Compound & Symmetry & System & Method & Result & experiment \\
\hline
rock-salt rubidium bromide & - & (110)-oriented surface, film 9.9 angstroms in thickness & DFT (r2SCAN) & calculated direct gap E$_g$,dir 4.474 eV & bulk RbBr (Fm-3m): band gap = 7.7 eV (single crystal) \\
nickel monosilicide (NiSi) & - & thin (010)-oriented layer, about 10 Å thick, with palladium in place of the outermost nickel & DFT-PBEsol & density of states N(E) averaged over approximately E$_F$ ± 0.2 eV 0.313 states/eV per atom & - \\
MgZnO2 & Cmmm & neutral Mg vacancy, 32-atom cell, from the pure elements & SevenNet-0 (machine-learned potential) & E$_f$ 7.56 eV & - \\
FeCoPtNi & P4mm, no. 99 & - & PET-OMat-S (machine-learned potential) & C$_{44}$ 118.3 GPa; Hill-averaged Poisson ratio 0.285; polycrystalline longitudinal sound velocity 5.037 km/s; isotropic aggregate V$_S$ 2.764 km/s; θ$_D$^el 395.5 K & - \\
HfGe2 & Cmcm & (001) surface, 9.4 Å film & vdW-DF & calculated energy band gap 0.00 eV & bulk HfGe2 (Cmcm): band gap = 0 eV (a metal, no gap) \\
BiSbNb$_2$Cl$_{16}$ & C2, no. 5 & - & PBE+D3(BJ) & effective mass of electrons 2.34 m₀ & - \\
4H-ZnS & P63mc & As substituting for S (site 1 of 2), 1 in 16 & DFT-PBEsol & lattice constant a 3.780 Å; lattice constant c 12.50 Å; mean dopant–neighbour distance over the 4 closest atoms 2.388 Å; ΔV$_{atom}$/V$_{atom}$ 1.039 % & - \\
C49 titanium disilicide & Cmcm, no. 63 & (001)-oriented surface, film 7.2 angstroms in thickness & PET-OMat-S (machine-learned potential) & specific surface energy 1.66 J m⁻² & - \\